Calculated properties

* decomposition of surface-bound CH$_2$CHCCCHCHC to surface-bound CHCHCCCHCHC and hydrogen adatom on Ir(100): harmonic transition-state theory on optB88-vdW//rev-vdW-DF2 (remark: the same calculation in rev-vdW-DF2 missed its lab check on barriers) log10 of the forward rate constant in s⁻¹ at 200 °C 9.9, log10 of the forward rate constant in s⁻¹ at 300 °C 10.5, log10 of the forward rate constant in s⁻¹ at 400 °C 10.9, log10 of the reverse rate constant in s⁻¹ at 300 °C, per site at unit coverages 7.4
* loss of one N atom from adsorbed CHCHN to the Co/Si-terminated CoSi$_2$(110) surface, leaving C$_2$H$_2$* and N*: harmonic transition-state theory on RPBE//rev-vdW-DF2 log10 of the forward rate constant in s⁻¹ at 200 °C -2.2, log10 of the forward rate constant in s⁻¹ at 300 °C 0.5, log10 of the forward rate constant in s⁻¹ at 400 °C 2.4, log10 of the reverse rate constant in s⁻¹ at 300 °C, per site at unit coverages 4.3
* (CH3)2NNH2* → N(CH3)2* + NH2* on ruthenium(0001) with a preadsorbed acac layer of 2.5 acac per nm², 1.59 nm² cell, acac: acetylacetonate: harmonic transition-state theory on optB88-vdW//rev-vdW-DF2 (remark: the same calculation in rev-vdW-DF2 missed its lab check on clean surfaces' barriers; may be too fast, as any rise to the separated fragments isn't counted) log10 of the forward rate constant in s⁻¹ at 200 °C 10.0, log10 of the forward rate constant in s⁻¹ at 300 °C 10.6, log10 of the forward rate constant in s⁻¹ at 400 °C 11.0
* the reaction CHCOH* → CCOH* + H* on Al/Cu-terminated η2-CuAl(001) (axes b < c < a): harmonic transition-state theory on RPBE//rev-vdW-DF2 log10 of the forward rate constant in s⁻¹ at 200 °C -6.9, log10 of the forward rate constant in s⁻¹ at 300 °C -3.4, log10 of the forward rate constant in s⁻¹ at 400 °C -1.0, log10 of the reverse rate constant in s⁻¹ at 300 °C, per site at unit coverages 3.5, log₁₀ of the surface reaction probability per collision from the gas phase at 300 °C -3.6
* elementary step MoI$_4$* → MoI$_3$* + I* on O-covered Mo(110) with 10.7 preadsorbed O atoms per nm², 1.12 nm² of surface per periodic cell: harmonic transition-state theory on RPBE//rev-vdW-DF2 (remark: the layer rearranges into a higher form than its reference, and a lower one may exist; it may split as it lands; the layer has a lower arrangement that the search missed; the saddle has no imaginary mode on a rigid slab; may be too fast, as any rise to the separated fragments isn't counted) log10 of the forward rate constant in s⁻¹ at 200 °C 2.9, log10 of the forward rate constant in s⁻¹ at 300 °C 4.6, log10 of the forward rate constant in s⁻¹ at 400 °C 5.8
* reaction Ru(acac)2(CO)2* → Ru(acac)2(CO)* + CO* on Al-terminated RuAl(100) precovered with 4.3 C2H5 per nm², 1.61 nm² cell, acac: acetylacetonate: harmonic transition-state theory on RPBE//rev-vdW-DF2 (remark: may be too fast, as any rise to the separated fragments isn't counted; the reactant is unbound in this method, so this means little) log10 of the forward rate constant in s⁻¹ at 200 °C -11.4, log10 of the forward rate constant in s⁻¹ at 300 °C -7.2, log10 of the forward rate constant in s⁻¹ at 400 °C -4.3
* reaction Ta(cyclo[CCHCHCHCH])(Cp)* → Ta(Cp)* + cyclo[CCHCHCHCH]* on N-terminated ε-TaN(10-11): harmonic transition-state theory on rev-vdW-DF2 (remark: this method missed its lab check on barriers; an adsorbate's ring lies on the surface, and has nearly left its metal; a much lower path may exist) log10 of the forward rate constant in s⁻¹ at 200 °C -4.4, log10 of the forward rate constant in s⁻¹ at 300 °C -1.2, log10 of the forward rate constant in s⁻¹ at 400 °C 1.1
* H transfer from adsorbed CH$_3$CH$_2$CHC to the Mo/Si-terminated tetragonal MoSi$_2$(110) surface to give CH$_3$CHCHC* and H*: harmonic transition-state theory on rev-vdW-DF2 (remark: this method missed its lab check on barriers) log10 of the forward rate constant in s⁻¹ at 200 °C 7.2, log10 of the forward rate constant in s⁻¹ at 300 °C 8.1, log10 of the forward rate constant in s⁻¹ at 400 °C 8.8, log10 of the reverse rate constant in s⁻¹ at 300 °C, per site at unit coverages 7.1
* reaction NiCp(NO)* → Ni(Cp)* + NO* on Al/Ni-terminated NiAl(110) precovered with 6.4 CH3 per nm², 0.94 nm² of surface per periodic cell: harmonic transition-state theory on optB88-vdW//rev-vdW-DF2 (remark: the same calculation in rev-vdW-DF2 missed its lab check on clean surfaces' barriers; the saddle has no imaginary mode on a rigid slab; may be too fast, as any rise to the separated fragments isn't counted) log10 of the forward rate constant in s⁻¹ at 200 °C 4.7, log10 of the forward rate constant in s⁻¹ at 300 °C 6.1, log10 of the forward rate constant in s⁻¹ at 400 °C 7.1, decadic logarithm of the reactive sticking coefficient at 300 °C in the absence of blocking by the layer 0.0
* decomposition of surface-bound CH$_3$CH$_2$CH$_2$CH$_2$ to surface-bound CH$_3$CH$_2$CHCH$_2$ and hydrogen adatom on Rh(100): harmonic transition-state theory on rev-vdW-DF2 (remark: this method missed its lab check on barriers) log10 of the forward rate constant in s⁻¹ at 200 °C 11.9, log10 of the forward rate constant in s⁻¹ at 300 °C 12.1, log10 of the forward rate constant in s⁻¹ at 400 °C 12.2, log10 of the reverse rate constant in s⁻¹ at 300 °C, per site at unit coverages 7.1
* W(CO)$_3$* → W(CO)$_2$* + CO* on W(110): harmonic transition-state theory on RPBE//rev-vdW-DF2 (remark: only an estimate, as no saddle converged) log10 of the forward rate constant in s⁻¹ at 200 °C 8.8, log10 of the forward rate constant in s⁻¹ at 300 °C 9.5, log10 of the forward rate constant in s⁻¹ at 400 °C 10.1, log10 of the reverse rate constant in s⁻¹ at 300 °C, per site at unit coverages 7.3
* bromine transfer from ScBr$_2$* to the Sc/Si-terminated ScSi(010) surface (c < a < b axis convention) to give ScBr* and Br*: harmonic transition-state theory on optB88-vdW//rev-vdW-DF2 (remark: the same calculation in rev-vdW-DF2 missed its lab check on barriers) log10 of the forward rate constant in s⁻¹ at 200 °C 0.5, log10 of the forward rate constant in s⁻¹ at 300 °C 2.6, log10 of the forward rate constant in s⁻¹ at 400 °C 4.1, log10 of the reverse rate constant in s⁻¹ at 300 °C, per site at unit coverages 8.8
* surface reaction ZrF$_4$* → ZrF$_3$* + F* over ZrSi$_2$(021), Si-terminated, axes c < a < b: harmonic transition-state theory on rev-vdW-DF2 (remark: this method missed its lab check on barriers; an earlier saddle may be higher; only an estimate, as no saddle converged) log10 of the forward rate constant in s⁻¹ at 200 °C 8.8, log10 of the forward rate constant in s⁻¹ at 300 °C 9.7, log10 of the forward rate constant in s⁻¹ at 400 °C 10.3, log10 of the reverse rate constant in s⁻¹ at 300 °C, per site at unit coverages 7.7, log₁₀ of the surface reaction probability per collision from the gas phase at 300 °C 0.0
* the reaction Hf(NH2)Cp2Cl2* → Hf(NH2)Cp2Cl* + Cl* on Hf/N-terminated HfN(100): harmonic transition-state theory on r2SCAN+rVV10//rev-vdW-DF2 (remark: the same calculation in rev-vdW-DF2 missed its lab check on barriers; an adsorbate's ring lies on the surface, and has nearly left its metal) log10 of the forward rate constant in s⁻¹ at 200 °C 7.0, log10 of the forward rate constant in s⁻¹ at 300 °C 8.0, log10 of the forward rate constant in s⁻¹ at 400 °C 8.7
* the reaction ZrCpCl3* → Zr(cyclo[CCHCHCHCH])Cl3* + H* on Al-terminated D023-ZrAl3(110): harmonic transition-state theory on rev-vdW-DF2 (remark: this method missed its lab check on barriers; further bonds break past the saddle) log10 of the forward rate constant in s⁻¹ at 200 °C 4.7, log10 of the forward rate constant in s⁻¹ at 300 °C 6.0, log10 of the forward rate constant in s⁻¹ at 400 °C 7.0, log10 of the reverse rate constant in s⁻¹ at 300 °C, per site at unit coverages 3.1, log₁₀ of the surface reaction probability per collision from the gas phase at 300 °C 0.0
* reaction Al(iPr-amd)(C2H5)* → Al(iPr-amd)* + C2H5* on Al/Cu-terminated θ-CuAl2(101), iPr-amd: N,N'-diisopropylacetamidinate: harmonic transition-state theory on RPBE//rev-vdW-DF2 log10 of the forward rate constant in s⁻¹ at 200 °C 8.7, log10 of the forward rate constant in s⁻¹ at 300 °C 9.5, log10 of the forward rate constant in s⁻¹ at 400 °C 10.1, log10 of the reverse rate constant in s⁻¹ at 300 °C, per site at unit coverages 6.4
* reaction RuCl4* + H* → RuCl3* + HCl* on Ru/Si-terminated CsCl-type RuSi(110) precovered with 12.3 H per nm², 0.97 nm² of surface per periodic cell: harmonic transition-state theory on optB88-vdW//rev-vdW-DF2 (remark: the same calculation in rev-vdW-DF2 missed its lab check on clean surfaces' barriers; the surface itself rearranges; the layer rearranges into a higher form than its reference, and a lower one may exist; may be too fast, as any rise to the separated fragments isn't counted) log10 of the forward rate coefficient in s⁻¹ per surface site at 200 °C, for unit coverages of the reactants 6.1, log10 of the forward rate coefficient in s⁻¹ per surface site at 300 °C, for unit coverages of the reactants 7.5, log10 of the forward rate coefficient in s⁻¹ per surface site at 400 °C, for unit coverages of the reactants 8.4
* the reaction SiH2Cl2* → SiH2Cl* + Cl* on Ni/Si-terminated NiSi(111) precovered with 0.6 iPr-dad per nm², 1.54 nm² cell, iPr-dad: 1,4-diisopropyl-1,4-diazabutadiene: harmonic transition-state theory on RPBE//rev-vdW-DF2 (remark: the path may rise further; only an estimate, as no saddle converged; the reactant is unbound in this method, so this means little) log10 of the forward rate constant in s⁻¹ at 200 °C 8.1, log10 of the forward rate constant in s⁻¹ at 300 °C 8.7, log10 of the forward rate constant in s⁻¹ at 400 °C 9.2
* MoF* → Mo* + F* on Si-terminated Mo$_3$Si(110) with 5.9 F/nm² preadsorbed, 1.35 nm² of surface per periodic cell: harmonic transition-state theory on r2SCAN+rVV10//rev-vdW-DF2 (remark: the same calculation in rev-vdW-DF2 missed its lab check on clean surfaces' barriers; the layer rearranges into a higher form than its reference, and a lower one may exist; the barrier may be too high, as the path starts above the reactants' lowest state; may be too fast, as any rise to the separated fragments isn't counted) log10 of the forward rate constant in s⁻¹ at 200 °C 1.1, log10 of the forward rate constant in s⁻¹ at 300 °C 3.0, log10 of the forward rate constant in s⁻¹ at 400 °C 4.4
* Pt(C$_2$H$_4$)F$_5$* → PtF$_5$* + C$_2$H$_4$* on Pt(111): harmonic transition-state theory on RPBE//rev-vdW-DF2 log10 of the forward rate constant in s⁻¹ at 200 °C 1.1, log10 of the forward rate constant in s⁻¹ at 300 °C 3.6, log10 of the forward rate constant in s⁻¹ at 400 °C 5.3, log10 of the reverse rate constant in s⁻¹ at 300 °C, per site at unit coverages 3.9
* the reaction TiF4* + SiCl3* → TiF3* + SiCl3F* on Si/Ti-terminated C54-TiSi2(131) (axes a < b < c): harmonic transition-state theory on RPBE//rev-vdW-DF2 (remark: further bonds break past the saddle) log10 of the forward rate coefficient in s⁻¹ per surface site at 200 °C, for unit coverages of the reactants -2.3, log10 of the forward rate coefficient in s⁻¹ per surface site at 300 °C, for unit coverages of the reactants 0.3, log10 of the forward rate coefficient in s⁻¹ per surface site at 400 °C, for unit coverages of the reactants 2.1, log10 of the reverse rate constant in s⁻¹ at 300 °C, per site at unit coverages 9.0